Simulation summary

Crystal & Symmetry & Functional & Remark & Excess enthalpy over a mechanical mixture of Cm MgZn$_2$O$_3$ and Cm CdZn$_2$O$_3$ [meV/atom] \\
\hline
monoclinic MgCdZn$_4$O$_6$ & Cm & r²SCAN & doubtful: it includes the strain energy of another functional's geometry & -1.247 \\